First-principles data

barium boride (space group #221), -1.2% (110) biaxial strain | PBE+D3(BJ) | lowest Γ-point phonon frequency excluding acoustic modes (imaginary reported as negative): 193.1 cm-1